Compound, System, Theory, Remark, ν̃_harm of the band's lowest-wavenumber component [cm^-1], Upper end of the band's harmonic frequency range [cm^-1], Harmonic wavenumber ν̃ probed by a surface-normal electric field [cm^-1], Harmonic wavenumber for an electric field parallel to the surface [cm^-1]
α-cristobalite SiO2(101) surface with 4.9 single silanol groups per nm², "band of the bend of OH bonded to Si (the lower in wavenumber of 2 such; 3 modes per cell) at the reacting site after the step O-H* + SiPh(OMe)3 → O-SiPh(OMe)2* + MeOH, computational cell 1.6 nm² in area", r²SCAN+rVV10, such values missed their lab check in r2SCAN+rVV10; the product may have lower forms, 894, 931, 928, 904